First-principles data

## RbSrRhF6 (F-43m)
DFT (r2SCAN) results
formation energy: -2.9 eV/atom

## tetragonal Cu₄Ni₅Co (P4/mmm), -2.4% axial strain in the [100] direction
DFT-PBEsol results
net magnetic moment: 0.3 μB/atom

## rhombohedral Co₆W₇ (R3̄m), (101̄0)-plane biaxial strain: -1.2%
DFT (r2SCAN) results
density of states within about 0.4 eV of the Fermi level: 0.792 states/eV per atom
energy relative to the unstrained cell: 5.259 meV/atom
mean in-plane stress, positive in tension: -6.269 GPa

## orthorhombic PbZn₅Sc₂ (Amm2)
MACE-MPA-0 (machine-learned potential) results
remark: doubtful: it relaxed to a cell whose proportions differ from the given one's by over 8%; without LO-TO splitting
highest zone-center phonon frequency: 203 cm-1